DFT results

Compound & Symmetry & Functional & Remark & Result \\
\hline
Sn₄S₅O & Cm & r2SCAN+rVV10 & - & E_f -0.65 eV/atom \\
NiPt3 & R-3m & PBEsol+DMFT & - & theoretical band gap 0.00 eV \\
ScLiSTe & R3̄m & PET-OMat-S (machine-learned potential) & - & lowest Γ-point phonon frequency excluding acoustic modes (imaginary reported as negative) 59.42 1/cm \\
tin silicide (SnSi₅) & C2/m & MACE-MPA-0 (machine-learned potential) & without LO-TO splitting & highest phonon wavenumber at q = 0 (without LO–TO splitting) 426 1/cm \\